amorphous InGaZnO4 (cooled at 270 K/ps), Zn atom (bonded to 4 O at 1.92 to 2.13 Å), defect-free, quenched sample 3 | r2SCAN with semicore states (remark: such values missed their lab check; a learned potential made the glass) | ⁶⁷Zn quadrupolar coupling constant C_Q 29.5 MHz